Calculations on the (110) face of zinc blende SiGe (5.9-Å-thick slab passivated with hydrogen) with r2SCAN yield a conduction band minimum below the vacuum level of 3.1 eV.
Calculations on neutral antisite Mo on the Ti sublattice in TiNbMoSi6 (space group P2, monoclinic) (36 atoms/cell) with PBEsol yield an average outward movement of the atoms coordinating the defect site of 0.001 Å and a maximum host-atom displacement of 0.031 Å.
With r2SCAN+D3(BJ), we obtain for PbSnI6 (space group R3, rhombohedral) a lattice constant a of 7.630 Å, a unit-cell parameter c of 20.14 Å, a calculated density of 5.335 g/cm³, an avg. NN distance rNN of 2.930 Å and an average interlayer spacing of 6.713 Å.
Calculations on neutral antisite Bi on the Se sublattice in bismuth oxyselenide (Bi2O2Se) (space group I4/mmm, tetragonal) (25 atoms/cell) with PBE+D3(BJ) (remark: doubtful) yield a total spin moment ms of the cell of 1 μ_B and a maximum local spin moment of 0.322 μ_B.
Calculations on Ga3AsSb2 (space group I-4m2, tetragonal) with PET-OMat-S (machine-learned potential) yield a V/N of 28 Å3/atom.
With PBEsol, we obtain for the (110) surface of FeNi3B2 (space group Fmm2) (5.4 Å film) (remark: not the ground state) an avg. NN distance rNN of 2.017 Å, a slab thickness between the outermost nuclei of 4.547 Å and a shortest interatomic distance d_min of 1.952 Å.
Calculations on InAlO3 (space group R32, rhombohedral) with PBE yield an average electron effective mass of 0.25 mₑ.
Calculations on the (001) surface of KI (space group Fm-3m) (10.5 Å film) with SCAN yield a VBM depth below vacuum of 5.9 eV. Measurements on KI (Fm-3m) find an ionisation energy of 7.19 eV (photoelectric threshold).
Calculations on the (001) face of SnGe2O6 (space group C2/c, monoclinic) (film 5.3 angstroms in thickness) with PBE+D3(BJ) yield a conduction band minimum below the vacuum level of 5.7 eV.
Calculations on Ru3HgB (space group Pm-3m, cubic) with PBE yield an average DOS within approximately ±0.4 eV of the Fermi level of 1.118 states/eV per atom, a spin polarization around the Fermi energy of -15.48 % and a maximum local spin moment of 0.545 μ_B.
With PBE, we obtain for the (11-20) face of MgZnO2 (space group R-3m, rhombohedral) (film 9.1 angstroms in thickness) an E_surf of 1.7 J/m².
With PBE, we obtain for the (110) face of Sc3Al2N5 (space group I4/mmm, tetragonal) (film 8.7 angstroms in thickness) (remark: doubtful: it includes the strain energy of another functional's geometry) an E_surf of 1.0 J/m².
Calculations on ScYN2 (space group P4/mmm, tetragonal) with PBE yield a lattice constant a of 3.349 Å, a unit-cell parameter c of 4.722 Å, a calculated density of 5.075 g/cm³, an avg. NN distance rNN of 2.361 Å and a shortest interatomic distance d_min of 2.361 Å.
With PBE, we obtain for a Cd-for-Al substitution (next to 5 Al and 7 Cu) in Cu3Al4 (space group C2/m, monoclinic) (1/20 substitution) an average DOS within approximately ±0.4 eV of the Fermi level of 0.346 states/eV per atom.
Calculations on TaNbC2 (space group C2, monoclinic) with BLYP (remark: doubtful: it includes the strain energy of another functional's geometry) yield a ΔHf of -0.2 eV atom⁻¹.
With r2SCAN, we obtain for the (010) surface of Al3InN4 (space group Cm) (8.0 Å film) a VBM depth below vacuum of 5.5 eV.
Calculations on lutetium tantalate (LuTaO4) (space group P2/c, monoclinic) with PBE yield an average distance from Lu to its 8 nearest neighbors of 2.454 Å.
Calculations on the neutral O vacancy (next to 2 Al and 2 Co) in Co3Al2GeO8 (space group Imm2, orthorhombic) (relative to the pure elements, supercell of 28 atoms) with PBEsol yield a ΔEf of 4.8 eV.
With mBJ, we obtain for a P-for-O substitution in layered alpha-lithium aluminum oxide (-0.75% equibiaxial strain in (0001) ∥ cubic {111}, replacing 1 in every 14) a computed largest gap near EF of 5.262 eV and a computed energy gap between occupied and unoccupied states of 0.000 eV.
With PBE, we obtain for GeC3Si12 (space group I-4m2, tetragonal) a computed Eg of 0.0 eV.
With MACE-MPA-0 (machine-learned potential), we obtain for a C-for-P substitution in molybdenum phosphide (MoP) (space group P3m1, trigonal) (1/18 substitution) a substitution energy E_sub of 2.5 eV.
Calculations on PtTe2 (space group P-3m1) with PBE yield a lattice constant a of 4.082 Å, a unit-cell parameter c of 5.335 Å, a calculated density of 9.715 g/cm³, an avg. NN distance rNN of 2.721 Å and a shortest interatomic distance d_min of 2.721 Å. When it is measured, a = 4.02, c = 5.21 Å (CdI2 type (C6)) and the density is 10.16 g/cm³ (moncheite).
With PBE+D3(BJ), we obtain for a Br-for-S substitution (site 2 of 2) in aluminum thiophosphate (AlPS4) (space group P222, orthorhombic) (1/16 substitution) a substitution energy E_sub of 0.3 eV.
With PBE, we obtain for the (010) face of BaSeS (space group Cc, monoclinic) (film 9.8 angstroms in thickness) a VBM depth below vacuum of 4.4 eV.
With vdW-DF-cx, we obtain for the (100) face of Hf2TiN3 (space group C2/m, monoclinic) (film 6.6 angstroms in thickness) (remark: doubtful) an average DOS within approximately ±0.2 eV of the Fermi level of 0.363 states/eV per atom.
With SevenNet-l3i5 (machine-learned potential), we obtain for CdGePAs (space group R3m, rhombohedral) (remark: without LO-TO splitting) a highest-frequency Γ mode without LO–TO splitting of 334 cm^-1.
With PBE+D3(BJ), we obtain for an isolated sheet of antimony(III) telluride (Sb2Te3) (space group R-3m, rhombohedral) (3-layer stack) a conduction band minimum below the vacuum level of 4.3 eV.
Calculations on the (100) surface of CdZn2S2Se (space group Imm2) (5.9 Å film) with PBEsol yield an avg. NN distance rNN of 2.347 Å, a slab thickness between the outermost nuclei of 4.530 Å and a shortest interatomic distance d_min of 2.282 Å.
Calculations on AlGaNAs (space group P3m1, trigonal) with PBEsol yield a lattice constant a of 3.541 Å and a unit-cell parameter c of 11.99 Å.
With SevenNet-l3i5 (machine-learned potential), we obtain for the (0001) face of InCu3O2 (space group R-3m, rhombohedral) (film 6.5 angstroms in thickness) an E_surf of 0.2 J/m².
Calculations on Ga4Al2As3NP2 (space group C2, monoclinic) with PBE yield a V/N of 20 Å3/atom.
With PBE, we obtain for the (110) face of InGaN2 (space group I-42d, tetragonal) (film 3.4 angstroms in thickness) an E_surf of 1.1 J/m².